formula & space group & theory & relative energy E$_{rel}$ (reference: P4/mmm structure) [meV per atom] \\
\hline
ordered CaZr$_{0.5}$Ti$_{0.5}$O$_{3}$ & Fm$\bar{3}$m & rigid-ion Morse (force field) & -12.70 \\